[HSE06 hybrid DFT] θ-Al2O3 in C2/m, Hf on Al's site next to interstitial H, charge -1, spin 1/2, on the Al site with 6 O at a mean 1.93 Å, about Cs symmetry, nucleus: H with 2 Al at 1.77 Å and 1 Hf at 1.96 Å, part of the defect, 1.96 Å from the atom with the most spin: ¹H A-tensor principal component of least magnitude = -8.82 MHz, middle principal ¹H HFC value by magnitude = -26.9 MHz, ¹H A-tensor principal component of greatest magnitude = -37.7 MHz
[HSE06 hybrid DFT] ordered Hf0.5Zr0.5O2 in Pc, Ga substituting for Hf adjacent to a H interstitial defect (Ga_Hf–H_i), polar orthorhombic phase, Hf and Zr in alternate (001) planes, charge +1, spin 1/2, about C1 symmetry, nucleus: H with 1 O at 0.98 Å and 1 Zr at 2.42 Å, part of the defect, 3.43 Å from the atom with the most spin (remark: a lower, rearranged state exists): ¹H A-tensor principal component of least magnitude = -0.62 MHz, middle principal ¹H HFC value by magnitude = -2.48 MHz, ¹H A-tensor principal component of greatest magnitude = 3.29 MHz